Computed values

We ran rev-vdW-DF2 on TiCl4 on unpassivated, bare Pt(111) (associative (non-dissociative) adsorption at 0.94 nm⁻²) and found that its shortest Ti(adsorbate)-Pt(surface) bond length is 2.38 Å.